Computed values

Within r2SCAN+rVV10 with HSE06 band edges, Cs2ZrCl6 (110) [Fm-3m] covered by CuGaTe2 (110) [I-42d] is found to have a valence-band offset (CuGaTe2 minus Cs2ZrCl6) of 3.24 eV and a conduction-band offset (CuGaTe2 minus Cs2ZrCl6) of -0.49 eV.
R-3c FeBO3(10-14) on Fm-3m KI(100) was studied in r2SCAN+rVV10 with HSE06 band edges, where its valence-band offset (FeBO3 minus KI) equals -2.16 eV and its conduction-band offset (FeBO3 minus KI) equals -3.14 eV.
Within r2SCAN+rVV10 with dielectric-dependent hybrid r2SCAN band edges, AlGaAs2 (112) [P-4m2] [zincblende (110)] covered by MgGeAs2 (110) [I-42d], fit 2 (remark: not checked against measurements) is found to have a valence-band offset (MgGeAs2 minus AlGaAs2) of -0.06 eV and a conduction-band offset (MgGeAs2 minus AlGaAs2) of -0.23 eV.
Ca4As2O (101) [I4/mmm] covered by Ba2NF (0001) [R-3m] was studied in r2SCAN+rVV10 with HSE06 band edges, where its valence-band offset (Ba2NF minus Ca4As2O) equals -0.42 eV and its conduction-band offset (Ba2NF minus Ca4As2O) equals -0.44 eV.